First-principles data

Formula & Symmetry & Case & Method & Remark & Result \\
\hline
CsVCl6 & C2/m & (010) surface, 17.2 Å film & r²SCAN+SOC & doubtful: it includes the strain energy of another functional's geometry & surface energy γ 0.05 J m⁻² \\
CsNa5Bi2 & P3m1 & - & LDA & - & single-crystal elastic constant C44 5.50 GPa; Voigt-Reuss-Hill Poisson ratio ν_VRH 0.276; isotropic aggregate VP 2.594 km s⁻¹; transverse acoustic velocity vT in polycrystalline form 1.443 km s⁻¹; elastic Debye temperature θD 147.6 K \\